Simulation summary

Within MACE-MPA-0 (machine-learned potential), Hg2MgTe3 (P-3m1, trigonal) is found to have a volume of 29 Å³ per atom. Within DFT (PBEsol), Ni4MnY2P3 (P-4m2, tetragonal) is found to have a density of states within about 0.2 eV of the Fermi level of 0.605 states/eV per atom, a spin polarisation near the Fermi level of 0.40 %, a shear modulus (Hill average) of 73.68 GPa, a Young's modulus (Hill average) of 191.2 GPa, an elastic constant C11 of 256.1 GPa and an elastic constant C12 of 91.90 GPa.